DFT results

Al4ZnGa (P4/mmm, #123), on the lattice of Mg4ZnGa by DFT-PBEsol → ρ × λ parallel to the c axis 6.228 10⁻¹⁶ Ω m²
Cu2In (P4/nmm, #129) by DFT-r2SCAN → ρ × λ parallel to the c axis 7.916 10⁻¹⁶ Ω m²
MgRh2PtB (P4/mmm, #123) by DFT-r2SCAN → ρ × λ parallel to the c axis 13.14 10⁻¹⁶ Ω m²
α-ThSi2-type LaSi2 (I41/amd, #141) by DFT-r2SCAN → ρ × λ parallel to the c axis 16.15 10⁻¹⁶ Ω m²
Hf2As3S (P4mm, #99) by DFT-r2SCAN → ρ × λ parallel to the c axis 274.8 10⁻¹⁶ Ω m²
Au2AgInSb (P3m1) by DFT-r2SCAN → ρ × λ parallel to the c axis 14.64 10⁻¹⁶ Ω m²
Zn3Cd (R-3m, #166), on the lattice of Zn3In by DFT-r2SCAN → ρ × λ parallel to the c axis 8.690 10⁻¹⁶ Ω m²
Ta3AsP2 (P-6m2, #187) by DFT-r2SCAN → ρ × λ parallel to the c axis 39.93 10⁻¹⁶ Ω m²
Hf3AgCu2 (P4/mmm) by DFT-r2SCAN → ρ × λ parallel to the c axis 22.87 10⁻¹⁶ Ω m²
Mg3Au2In (P4/mmm, #123) by DFT-r2SCAN → ρ × λ parallel to the c axis 10.77 10⁻¹⁶ Ω m²
ZrSe (P63/mmc, #194) by DFT-PBEsol → ρ × λ parallel to the c axis 22.47 10⁻¹⁶ Ω m², relative energy vs. the P-6m2 polymorph 62.69 meV/atom
η-Hf3N2 (R-3m, #166) by DFT-PBEsol → ρ × λ parallel to the c axis 16.86 10⁻¹⁶ Ω m²